1. MnGa2WO8 [No. 65]: r2SCAN+U upper limit of the phonon spectrum 876 cm^-1, DOS-weighted average phonon frequency ω_av 400 cm^-1, first-moment Debye temperature 767 K, width of the largest phonon bandgap 0 cm^-1, ZPE 74.3 meV atom⁻¹, mass-specific isochoric heat capacity at 298 K 0.429 J/g·K
2. β-mercuric sulfide: r2SCAN+rVV10 (remark: may be too low, without LO-TO splitting) upper limit of the phonon spectrum 291 cm^-1
3. V4Fe2Si5 [No. 72]: r2SCAN upper limit of the phonon spectrum 557 cm^-1, DOS-weighted average phonon frequency ω_av 282 cm^-1, first-moment Debye temperature 542 K, width of the largest phonon bandgap 0 cm^-1, ZPE 52.5 meV atom⁻¹, mass-specific isochoric heat capacity at 298 K 0.510 J/g·K
4. cubic barium ruthenium trioxide: r2SCAN (remark: may be too low, without LO-TO splitting) upper limit of the phonon spectrum 613 cm^-1
5. barium indium oxide [No. 12]: r2SCAN upper limit of the phonon spectrum 633 cm^-1, ω_LO,max at Γ 633 cm^-1, DOS-weighted average phonon frequency ω_av 254 cm^-1, first-moment Debye temperature 487 K, width of the largest phonon bandgap 0 cm^-1, ZPE 47.2 meV atom⁻¹
6. TiMn2 Laves phase: r2SCAN upper limit of the phonon spectrum 375 cm^-1, DOS-weighted average phonon frequency ω_av 212 cm^-1, first-moment Debye temperature 406 K, width of the largest phonon bandgap 0 cm^-1, ZPE 39.4 meV atom⁻¹, mass-specific isochoric heat capacity at 298 K 0.433 J/g·K
7. Sc6Ru7Al16 [No. 225]: r2SCAN upper limit of the phonon spectrum 386 cm^-1, DOS-weighted average phonon frequency ω_av 235 cm^-1, first-moment Debye temperature 451 K, width of the largest phonon bandgap 12 cm^-1, ZPE 43.7 meV atom⁻¹, mass-specific isochoric heat capacity at 298 K 0.456 J/g·K
8. Yb2Sn [No. 194]: r2SCAN upper limit of the phonon spectrum 144 cm^-1, DOS-weighted average phonon frequency ω_av 83 cm^-1, first-moment Debye temperature 160 K, width of the largest phonon bandgap 7 cm^-1, ZPE 15.5 meV atom⁻¹, mass-specific isochoric heat capacity at 298 K 0.159 J/g·K